Computed values

GGA-PBE gives the Co-Au-Cu-Sn compound CoAuCu2Sn4 in P3m1 a unit cell dimension a of 4.131 Å, a cell parameter along the c axis of 10.64 Å, a crystal density of 9.063 g/cc, an average nearest-neighbor distance of 2.630 Å, a shortest bond length from Co to its first coordination sphere of 2.525 Å and a longest Co bond length in the first coordination shell of 2.704 Å.